Computed values

According to DFT-r2SCAN, Sc8As3PSe3 (R-3m) has an optical dielectric constant (real part, 633 nm) of 2.7 and an optical dielectric constant (imaginary part, 633 nm) of 4.8. According to r²SCAN+U, Fe₄O₅F₃ (P1, No. 1) has a bulk modulus of 144 GPa.